Simulation summary

HSE06 run on an O vacancy in amorphous InGaZnO4 of low density (5.24 g/cm³) (remark: a learned potential made the glass; not checked against measurements; the RPA puts such levels lower in energy) finished: σ of ε(+2/0) over sites = 0.35 eV, site-to-site standard deviation of the +2/0 thermodynamic transition level, allowing any energy-lowering hop in each charge state = 0.20 eV, SD over sites of the +2/0 charge transition level, without a site change between charge states = 0.35 eV